At the HSE06 at r2SCAN's lattice level, Cl on C's site next to Ga on Si's site in 4H-SiC [P63mc] (4H polytype, charge +1, Cs symmetry) shows a mean separation of the defect's chlorine atom from 2 neighbouring silicon atoms of 2.230 Å.